Calculated properties

Q: What does PBEsol ΔSCF on r2SCAN+rVV10 geometries give for a surface Ru atom (bonded to 6 Al and 4 Ru, and to F of the adsorbate; level with the adsorbate-free surface's top heavy atom) beside reacted HF (split into F (on Al and Ru) and H (on Ru)) on bare RuAl(110) surface (surface coverage 1.00 nm⁻²) (remark: its lab check passed, but had no case like this; its calibration, in a metal, may not carry over; other products may be lower)?
A: The Ru 3d5/2 XPS peak position on a Fermi-referenced binding-energy scale calibrated with one measured line is 278.55 eV.